Calculated properties

Pd3PtGe2Si2 (Pm), at p = 2 GPa | PBEsol | average volume per atom 15 Å³/atom
SnIn (R-3m) | PBEsol | average volume per atom 26 Å³/atom